Calculated properties

## tetragonal ZrSc7Sb4 (I-42m)
r²SCAN results
V/N: 23 Å³ per atom